Calculated properties

Task: estimate the DFT-r2SCAN result for BaMg2Pd2Ga2 [R-3m].
Answer: electrons per atom (filled shells, Ba 5p) 6.0, band centre from the Fermi level (filled shells, Ba 5p) -13.79 eV, electrons per atom (filled shells, Pd 4d) 9.5, band centre from the Fermi level (filled shells, Pd 4d) -3.16 eV, electrons per atom (filled shells, Ga 4s) 1.5 and band centre from the Fermi level (filled shells, Ga 4s) -6.14 eV

Q: What does DFT-r2SCAN give for Ba2In3Ge [Pmm2]?
A: The electrons per atom (filled shells, Ba 5p) is 6.0, the band centre from the Fermi level (filled shells, Ba 5p) is -14.02 eV, the electrons per atom (filled shells, In 5s) is 1.2, the band centre from the Fermi level (filled shells, In 5s) is -5.85 eV, the electrons per atom (filled shells, In 5p) is 2.6 and the band centre from the Fermi level (filled shells, In 5p) is -2.19 eV.

Task: estimate the DFT-r2SCAN result for Sc6PdGa3 [P21/m].
Answer: electrons per atom (filled shells, Ga 4p) 2.6 and band centre from the Fermi level (filled shells, Ga 4p) -2.22 eV

Task: estimate the DFT-r2SCAN result for Y5IrIn2 [#62].
Answer: electrons per atom (filled shells, In 5p) 2.6 and band centre from the Fermi level (filled shells, In 5p) -1.46 eV

Task: estimate the r2SCAN+U result for FeGa2TeO8 [#65].
Answer: electrons per atom (filled shells, Te 5s) 0.7, band centre from the Fermi level (filled shells, Te 5s) -9.89 eV, electrons per atom (filled shells, Te 5p) 1.2, band centre from the Fermi level (filled shells, Te 5p) -5.77 eV, electrons per atom (filled shells, O 2p) 5.0 and band centre from the Fermi level (filled shells, O 2p) -2.74 eV

Q: What does DFT-r2SCAN give for GdPdAl [Pnma]?
A: The electrons per atom (filled shells, Gd 5d) is 2.1, the band centre from the Fermi level (filled shells, Gd 5d) is -2.51 eV, the electrons per atom (filled shells, Gd 4f) is 7.0, the band centre from the Fermi level (filled shells, Gd 4f) is -5.51 eV, the electrons per atom (filled shells, Pd 4d) is 9.2 and the band centre from the Fermi level (filled shells, Pd 4d) is -3.86 eV.

Q: What does r2SCAN+rVV10 give for Cs2Ti2S9 [R3]?
A: The electrons per atom (filled shells, Cs 5p) is 6.0, the band centre from the valence band top (filled shells, Cs 5p) is -7.86 eV, the electrons per atom (filled shells, Ti 3d) is 2.7, the band centre from the valence band top (filled shells, Ti 3d) is -2.52 eV, the electrons per atom (filled shells, S 3p) is 4.5 and the band centre from the valence band top (filled shells, S 3p) is -2.90 eV.

Task: estimate the r2SCAN+rVV10 result for C12H12ClNO3 [P-1].
Answer: electrons per atom (filled shells, C 2p) 2.7, band centre from the valence band top (filled shells, C 2p) -4.86 eV, electrons per atom (filled shells, H 1s) 0.7, band centre from the valence band top (filled shells, H 1s) -5.48 eV, electrons per atom (filled shells, O 2p) 4.5 and band centre from the valence band top (filled shells, O 2p) -3.53 eV

Q: What does r2SCAN+U give for CaLaNiO4 [#107]?
A: The electrons per atom (filled shells, La 5d) is 1.2, the band centre from the Fermi level (filled shells, La 5d) is -3.19 eV, the electrons per atom (filled shells, La 4f) is 0.2, the band centre from the Fermi level (filled shells, La 4f) is -2.31 eV, the electrons per atom (filled shells, Ni 3d) is 8.0 and the band centre from the Fermi level (filled shells, Ni 3d) is -3.89 eV.

Task: estimate the DFT-r2SCAN result for ordered Ni3Ga0.2Al0.8 [#123].
Answer: electrons per atom (filled shells, Ni 3d) 8.8, band centre from the Fermi level (filled shells, Ni 3d) -2.05 eV, electrons per atom (filled shells, Ga 4s) 1.3, band centre from the Fermi level (filled shells, Ga 4s) -7.40 eV, electrons per atom (filled shells, Ga 4p) 2.5 and band centre from the Fermi level (filled shells, Ga 4p) -4.40 eV

Task: estimate the DFT-r2SCAN result for LaFe2Ga2C [P4/mmm].
Answer: electrons per atom (filled shells, La 5d) 2.3, band centre from the Fermi level (filled shells, La 5d) -2.88 eV, electrons per atom (filled shells, La 4f) 0.2, band centre from the Fermi level (filled shells, La 4f) -1.84 eV, electrons per atom (filled shells, Fe 3d) 6.7 and band centre from the Fermi level (filled shells, Fe 3d) -2.67 eV

Q: What does DFT-r2SCAN give for Ti6InAl [P-6m2]?
A: The electrons per atom (filled shells, Ti 3d) is 2.9, the band centre from the Fermi level (filled shells, Ti 3d) is -1.16 eV, the electrons per atom (filled shells, In 5s) is 1.2, the band centre from the Fermi level (filled shells, In 5s) is -6.39 eV, the electrons per atom (filled shells, In 5p) is 2.7 and the band centre from the Fermi level (filled shells, In 5p) is -2.48 eV.

Task: estimate the DFT-r2SCAN result for Ca3Rh2H12 [#164].
Answer: electrons per atom (filled shells, Rh 4d) 8.4, band centre from the valence band top (filled shells, Rh 4d) -1.49 eV, electrons per atom (filled shells, H 1s) 1.3 and band centre from the valence band top (filled shells, H 1s) -2.28 eV

Q: What does r2SCAN+rVV10 give for C6H22N4OS3Sn [#2]?
A: The electrons per atom (filled shells, Sn 5p) is 2.0, the band centre from the valence band top (filled shells, Sn 5p) is -4.81 eV, the electrons per atom (filled shells, C 2p) is 2.9, the band centre from the valence band top (filled shells, C 2p) is -5.58 eV, the electrons per atom (filled shells, O 2p) is 5.0 and the band centre from the valence band top (filled shells, O 2p) is -3.80 eV.

Q: What does r2SCAN+rVV10 give for C6H4Cl2N2O [C2/c]?
A: The electrons per atom (filled shells, C 2p) is 2.4, the band centre from the valence band top (filled shells, C 2p) is -5.68 eV, the electrons per atom (filled shells, H 1s) is 0.6, the band centre from the valence band top (filled shells, H 1s) is -6.68 eV, the electrons per atom (filled shells, O 2p) is 4.6 and the band centre from the valence band top (filled shells, O 2p) is -3.48 eV.

Q: What does DFT-r2SCAN give for CaCdSi2O6 [P-1]?
A: The electrons per atom (filled shells, Cd 4d) is 9.9, the band centre from the valence band top (filled shells, Cd 4d) is -5.81 eV, the electrons per atom (filled shells, Si 3p) is 0.9, the band centre from the valence band top (filled shells, Si 3p) is -4.19 eV, the electrons per atom (filled shells, O 2p) is 5.2 and the band centre from the valence band top (filled shells, O 2p) is -2.43 eV.